film of W2C(010) on Si2N2O(110) | r²SCAN+rVV10 | shortest distance across 2.21 Å | interface dipole -0.210 eV
film of NdPt2(110) on trigonal GeO2(10-10), fit 2 | r²SCAN+rVV10 | shortest distance across 2.10 Å
Pm-3m YbHg(100) on I41/a SrMoO4(001) | r²SCAN+rVV10 | shortest distance across 2.24 Å | interface dipole -0.485 eV
film of Zr2InN(0001) on HoN(100) | r²SCAN+rVV10 | shortest distance across 2.33 Å | interface dipole 2.04 eV
Pm-3m YMg(111) on R-3m B6O(0001) | r²SCAN+rVV10 | shortest distance across 2.28 Å | interface dipole -1.61 eV
film of Pt(100) on MgTe2(100) | r²SCAN+rVV10 | shortest distance across 2.52 Å | interface dipole 0.635 eV
film of YAg(110) on InGaZnO4(11-20) | r²SCAN+rVV10 | shortest distance across 2.09 Å | interface dipole -0.511 eV
film of Na2S(111) on Si(111) | r²SCAN+rVV10 | shortest distance across 2.24 Å